DFT results

When VCrSi2 [P2_1] is calculated with vdW-DF, the lowest q = 0 optical phonon frequency ν_opt (minus sign if imaginary) is 147.1 cm^-1.
We ran DFT-PBE on TiSiC2 [P3m1] and found that its lowest q = 0 optical phonon frequency ν_opt (minus sign if imaginary) is 196.8 cm^-1.
When MgHfInC [P-6m2] is calculated with SevenNet-l3i5 (machine-learned potential), the lowest q = 0 optical phonon frequency ν_opt (minus sign if imaginary) is 33.53 cm^-1.
We ran DFT (LDA) on ordered Ge0.5Sn2.5N4 [I-4] and found that its lowest q = 0 optical phonon frequency ν_opt (minus sign if imaginary) is 77.57 cm^-1.
When CsHgSb [P6_3/mmc] is calculated with SevenNet-l3i5+D3(BJ) (machine-learned potential), the lowest q = 0 optical phonon frequency ν_opt (minus sign if imaginary) is 23.77 cm^-1.
When anatase HfO2 (under biaxial strain of -1% in the (001) plane) is calculated with DFT-PBEsol, the lowest q = 0 optical phonon frequency ν_opt (minus sign if imaginary) is 116.2 cm^-1.
We ran PET-OMat-S (machine-learned potential) on ordered Ga0.5Al0.5Sb [P3m1] and found that its lowest q = 0 optical phonon frequency ν_opt (minus sign if imaginary) is 45.60 cm^-1.
When Y2CoZn4Pb4 [Pmm2] is calculated with PET-OMat-S (machine-learned potential), the lowest q = 0 optical phonon frequency ν_opt (minus sign if imaginary) is 30.75 cm^-1.
When 2H-WSe2 (under uniaxial strain of -3.6% in the [0001] direction) is calculated with PBE+D3(BJ), the lowest q = 0 optical phonon frequency ν_opt (minus sign if imaginary) is 33.80 cm^-1 and the ⟨ε∞⟩ is 14.00.
When HfTi5N6 [P2/m] is calculated with PET-OMat-S (machine-learned potential), the lowest q = 0 optical phonon frequency ν_opt (minus sign if imaginary) is 129.3 cm^-1.
When Al3As2Sb [P3m1] (under biaxial strain of -1% in the (0001) plane) is calculated with DFT-PBEsol, the lowest q = 0 optical phonon frequency ν_opt (minus sign if imaginary) is 34.69 cm^-1.
When ordered Sn0.5Si0.5O2 [Cmmm] (under biaxial strain of -1% in the (001) plane) is calculated with PET-MAD-S 1.6 (machine-learned potential), the lowest q = 0 optical phonon frequency ν_opt (minus sign if imaginary) is 148.4 cm^-1.
We ran DFT (r2SCAN) on an atomically thin sheet of GaS (+2.4% equibiaxial in-plane strain) and found that its lowest q = 0 optical phonon frequency ν_opt (minus sign if imaginary) is 72.55 cm^-1.
When Ga5Al5C6As2 [P3m1] is calculated with MACE-MPA-0 (machine-learned potential), the lowest q = 0 optical phonon frequency ν_opt (minus sign if imaginary) is 29.08 cm^-1.
We ran GFN1-xTB (tight binding) on Al6PAs5 [P3m1] and found that its lowest q = 0 optical phonon frequency ν_opt (minus sign if imaginary) is 36.64 cm^-1.
When Ba2HgZnO4 [P4/mmm] (under biaxial strain of +2% in the (001) plane) is calculated with DFT-PBE, the lowest q = 0 optical phonon frequency ν_opt (minus sign if imaginary) is 42.84 cm^-1.
We ran GFN1-xTB (tight binding) on zinc-blende AlP [F-43m] (-3% uniaxial strain along [110]) and found that its lowest q = 0 optical phonon frequency ν_opt (minus sign if imaginary) is 370.7 cm^-1.
We ran SevenNet-l3i5+D3(BJ) (machine-learned potential) on Sb2Te3 [Pnma] and found that its lowest q = 0 optical phonon frequency ν_opt (minus sign if imaginary) is 15.52 cm^-1.
We ran DFT-PBE on NaZnAs [P4/nmm] and found that its lowest q = 0 optical phonon frequency ν_opt (minus sign if imaginary) is 57.15 cm^-1.
We ran DFT (LDA) on CsKS [F-43m] and found that its lowest q = 0 optical phonon frequency ν_opt (minus sign if imaginary) is 92.66 cm^-1.
We ran DFT-PBE on CsNaPb2Cl6 [P4/mmm] (remark: doubtful) and found that its lowest q = 0 optical phonon frequency ν_opt (minus sign if imaginary) is -326.0 cm^-1.
We ran MACE-MPA-0 (machine-learned potential) on In3Au5S4 [C2/m] (remark: doubtful: it relaxed to a cell whose proportions differ from the given one's by over 8%) and found that its lowest q = 0 optical phonon frequency ν_opt (minus sign if imaginary) is -38.98 cm^-1.
When HfMoN [Pmn21] is calculated with PET-OMAD-S (machine-learned potential), the lowest q = 0 optical phonon frequency ν_opt (minus sign if imaginary) is 112.2 cm^-1.
When In5AlPSb5 [Cm] is calculated with MACE-MPA-0 (machine-learned potential), the lowest q = 0 optical phonon frequency ν_opt (minus sign if imaginary) is 37.50 cm^-1.